First-principles data

(In + Mo)-doped rutile TiO₂ (16-f.u. cell, Ti sites substituted with 2 In and 1 Mo), lowest arrangement found, stress-free, space group P1; DFT (PBEsol) (remark: not checked against measurements; the rutile cell can't hold a distortion that may lower it); softest optical mode frequency at Γ (48 atoms per cell, LO-TO splitting not included) 64 cm^-1; frequency of the highest zone-center optical mode (48 atoms per cell, no LO/TO splitting) 839 cm^-1
Zr-site co-substituted BaZrO₃ perovskite (1 Ga + 1 Ta, 8-f.u. cell), lowest arrangement found, stress-free, space group P4/m; DFT (PBEsol) (remark: not checked against measurements); softest optical mode frequency at Γ (40 atoms per cell, LO-TO splitting not included) 53 cm^-1; frequency of the highest zone-center optical mode (40 atoms per cell, no LO/TO splitting) 813 cm^-1
a (001) superlattice of anatase TiO2 and HfO2, 2 and 1 cation planes in turn, stress-free, space group C2/c; DFT (PBEsol) (remark: not checked against measurements); softest optical mode frequency at Γ (36 atoms per cell, LO-TO splitting not included) 40 cm^-1; frequency of the highest zone-center optical mode (36 atoms per cell, no LO/TO splitting) 864 cm^-1